Simulation summary

crystal & system & method & remark & ΔE_ads prior to reaction (< 0 when bound) [eV] & reaction energy ΔEr (product relative to isolated reactants) [eV] \\
\hline
α-cristobalite SiO2(101) at a single-silanol coverage of 4.9 groups/nm² & etch step (*CH2)2(*O)SiF + H(g) → (*CH2)2SiF• + *OH (H• breaking the Si-O back bond, from the O side; CH2 in place of two of the site's O neighbours), 1.63 nm² cell & HSE06-D3(BJ)//r²SCAN+rVV10 with a ωB97M-V cluster correction & not checked against measurements & -0.04 & 1.34 \\